HfTiO4 [I-4m2], In substituting for Hf, 1 in 5
functional: DFT (PBE)
remark: doubtful: it includes the strain energy of another functional's geometry
substitutional energy: 8.17 eV

intermetallic RuCuAl$_{4}$ [I422], Si at the Al position (SiAl), 1 in 16
functional: DFT (PBEsol)
substitutional energy: 0.14 eV

ordered HfSe$_{0.5}$Te$_{1.5}$ [P3m1], Bi at the Te position (BiTe) (site 3 of 3), 1 in 12
functional: r2SCAN meta-GGA
remark: doubtful: it includes the strain energy of another functional's geometry
substitutional energy: 1.95 eV

GST124 [R$\bar{3}$m], Mg at the Sb position (MgSb), 1 in 8
functional: DFT (PBEsol)
remark: doubtful
substitutional energy: -1.00 eV

CSi7 [R3], P substituting for Si (site 3 of 3), 1 in 28
functional: SevenNet-l3i5 (machine-learned potential)
substitutional energy: -0.24 eV

beta-Ge3N4 [P63/m], O substituting for N (site 1 of 2), 1 in 16
functional: MACE-MPA-0 (machine-learned potential)
substitutional energy: -1.79 eV

HfSe2, Pt substituting for Hf in a sheet, 1 in 12
functional: DFT (PBE)
remark: doubtful: it includes the strain energy of another functional's geometry
substitutional energy: 3.55 eV

tantalum tungsten molybdenum carbide (Ta$_{2}$WMo$_{2}$C$_{5}$) [P3m1], Fe at the W position (FeW), 1 in 4
functional: PET-OMat-S (machine-learned potential)
substitutional energy: 1.95 eV

InAl3O6 [R3], Si substituting for Al (site 1 of 3), 1 in 12
functional: DFT (PBEsol)
substitutional energy: 2.87 eV

niobium antimonide (Nb$_{3}$Sb) [Pm$\bar{3}$n], Ge at the Sb position (GeSb), 1 in 8
functional: r2SCAN meta-GGA
substitutional energy: 0.19 eV

ordered Hf$_{0.5}$Zr$_{0.5}$GeO$_{4}$ [I$\bar{4}$], Sb at the Ge position (SbGe) (site 1 of 2), 1 in 4
functional: DFT (PBEsol)
remark: doubtful: it includes the strain energy of another functional's geometry
substitutional energy: 2.76 eV

ordered Si$_{0.5}$Ge$_{0.25}$Sn$_{0.25}$ [P$\bar{4}$m2], Ga at the Sn position (GaSn), under +2% of biaxial strain in the (001) plane, 1 in 8
functional: DFT (PBEsol)
substitutional energy: 0.07 eV

ordered Mg$_{0.5}$Zn$_{0.5}$Cl$_{2}$ [P$\bar{4}$m2], Al at the Mg position (AlMg), 1 in 4
functional: rev-vdW-DF2
remark: doubtful
substitutional energy: 3.21 eV

gallium indium nitride (Ga$_{2}$InN$_{3}$) [R3], P at the N position (PN) (site 1 of 4), 1 in 12
functional: DFT-LDA
remark: doubtful: it includes the strain energy of another functional's geometry
substitutional energy: 1.23 eV

platinum palladium silicide (Pt$_{3}$PdSi$_{4}$) [Pm], Au at the Pd position (AuPd), 1 in 4
functional: DFT (PBE)
substitutional energy: 1.61 eV

zinc blende gallium nitride [F$\bar{4}$3m], Hg at the Ga position (HgGa), 1 in 16
functional: SCAN
remark: doubtful: it includes the strain energy of another functional's geometry
substitutional energy: 5.29 eV

ordered Hf$_{0.5}$Zr$_{0.5}$Se$_{0.5}$Te$_{1.5}$ [P3m1], Br at the Te position (BrTe) (site 2 of 6), 1 in 18
functional: optB88-vdW
remark: doubtful: it includes the strain energy of another functional's geometry
substitutional energy: -1.06 eV

Zr$_{6}$CN$_{5}$ [P2/m], O at the N position (ON) (site 3 of 3), 1 in 10
functional: DFT (PBEsol)
substitutional energy: -1.57 eV

ScTiN2 [Pmmn], Zr substituting for Ti, 1 in 8
functional: SevenNet-l3i5 (machine-learned potential)
substitutional energy: 0.25 eV

ordered Hf$_{0.5}$Zr$_{0.5}$N [P$\bar{3}$m1], Bi at the Zr position (BiZr), 1 in 8
functional: DFT-LDA
substitutional energy: 7.13 eV

Pt2Si [Fmmm], Ni substituting for Pt, under +1.2% of biaxial strain in the (110) plane, 1 in 16
functional: DFT (PBE)
remark: doubtful
substitutional energy: 0.46 eV

CdBe3SSe3 [R3m], N substituting for S, 1 in 4
functional: MACE-MPA-0 (machine-learned potential)
substitutional energy: 0.97 eV

GeSi2 [P3m1], As substituting for Si (site 1 of 8), 1 in 32
functional: PET-MAD-S 1.6 (machine-learned potential)
substitutional energy: 0.30 eV

SmAgCu4 [F-43m], Pd substituting for Ag, 1 in 4
functional: PET-OMat-S (machine-learned potential)
remark: not the ground state
substitutional energy: -0.72 eV

ordered Sn$_{0.5}$Si$_{0.5}$O$_{2}$ [Cmmm], Sb at the Sn position (SbSn), 1 in 4
functional: LAK
remark: doubtful: it includes the strain energy of another functional's geometry
substitutional energy: 2.88 eV

CoPtSi4 [R-3m], Al substituting for Co, 1 in 4
functional: optB88-vdW
remark: doubtful: it includes the strain energy of another functional's geometry
substitutional energy: 2.95 eV

FeSi-type cobalt monosilicide, Zn at the Si position (ZnSi), 1 in 16
functional: PET-OMat-S (machine-learned potential)
substitutional energy: 1.02 eV

PbAs$_{2}$O$_{6}$ [P$\bar{3}$1m], Ge at the As position (GeAs), 1 in 6
functional: r2SCAN meta-GGA
remark: doubtful
substitutional energy: 0.06 eV

CuAu-type In$_{0.5}$Ga$_{0.5}$As, Si at the Ga position (SiGa), 1 in 8
functional: DFT-LDA
remark: doubtful: it includes the strain energy of another functional's geometry
substitutional energy: 1.30 eV

magnesium tungsten boride (Mg$_{2}$WB$_{6}$) [P6/mmm], Cd at the Mg position (CdMg), 1 in 8
functional: DFT (PBEsol)
substitutional energy: 2.21 eV

IGZO [R3m], Bi at the Zn position (BiZn), 1 in 4
functional: DFT (PBEsol)
substitutional energy: 2.56 eV

scandium indium aluminum oxide (ScInAl$_{2}$O$_{6}$) [P$\bar{3}$m1], Cl at the O position (ClO) (site 2 of 3), 1 in 24
functional: r2SCAN meta-GGA
substitutional energy: 6.05 eV